TASK run on interface-adjacent H interstitial at the coherent Al0.25Ga0.75N/GaN(0001) heterointerface, 0.1 Å into the Al0.25Ga0.75N from interface 2, the N face, (000-1), of GaN against Al0.25Ga0.75N, bonded to 1 Ga + 1 N at charge +1, bonded to 1 Al + 2 Ga at charge -1 (remark: one site in one model; the same calculation in HSE06 missed its lab check) finished: (+1/-1) charge transition level above the VBM of GaN = 2.33 eV
HSE06 hybrid DFT run on an N vacancy near the interface of Si3N4 on the polar faces of GaN, 3.9 Å into the GaN from interface 1, the Ga face, (0001), of GaN against Si3N4, at a site bonded to 4 Ga (remark: one site in one model; this method missed its lab check) finished: (+3/+1) charge transition level above the VBM of GaN = 0.47 eV, thermodynamic transition level (+3/+1), energy below the conduction band edge of GaN = 2.74 eV, trap energy E_T − E_V for the +3/+1 transition, with respect to the a-Si3N4 valence band = -0.09 eV, CTL (+3/+1) depth below the a-Si3N4 CBM = 4.53 eV, (+1/0) charge transition level above the VBM of GaN = 2.82 eV, thermodynamic transition level (+1/0), energy below the conduction band edge of GaN = 0.39 eV
TASK run on gallium dangling bond back-bonded to three nitrogen atoms near the interface of SiO2 with the (1-100) surface of GaN, GaN side of interface 2, d = 0.7 Å (remark: one site in one model; one charge is only metastable; the same calculation in HSE06 failed its lab check on Si and SiC) finished: (0/-1) charge transition level above the VBM of GaN = 3.62 eV
r2SCAN meta-GGA run on Ga vacancy near the interface of Al2O3 on GaN(0001), in GaN, 1.6 Å from interface 2 (GaN (000-1), N face, against Al2O3), 4 N neighbours (remark: one site in one model; a metastable level in HSE06; the defect moves or rebonds away from this site; the same calculation in HSE06 missed its lab check) finished: (+2/+1) charge transition level above the VBM of GaN = 1.07 eV, (+2/0) charge transition level above the VBM of GaN = 0.74 eV, (+1/0) charge transition level above the VBM of GaN = 0.41 eV